First-principles data

We ran r2SCAN meta-GGA on the (100) facet of CaPd₄In₂ intermetallic (space group P4₂/mnm, no. 136) (3.9 Å thick layer) and found that its calculated energy band gap is 0.00 eV.
When a 2D form of PtSe₂Br₂ (space group C2/m, no. 12) (3-layer) is calculated with GW (G₀W₀@r²SCAN), the calculated energy band gap is 1.67 eV.
When the (010) facet of lithium magnesium indium oxide (LiMgInO₃) (space group Imm2, no. 44) (8.6 Å thick layer) is calculated with HSEsol, the calculated energy band gap is 3.70 eV.
When a film with its surfaces parallel to the (001) planes of Zr₃NbBi intermetallic (thickness t ≈ 11 Å (ordered-cell indices), Sn substitution at the outermost Bi sites) is calculated with HSE06 hybrid DFT, the calculated energy band gap is 0.00 eV.